PBE gives ordered Ta0.5Nb0.5P (space group Pc, No. 7) a calculated bandgap of 0.0 eV.

PBEsol predicts that Bi2In2Ni3 (space group C2/m, No. 12) has a minimum interatomic distance of 2.586 angstrom.